At the EAM (force field) level, Ag5Au3Al6 (#38) shows a max. Γ phonon freq. (computed cell) of 238.0 cm-1.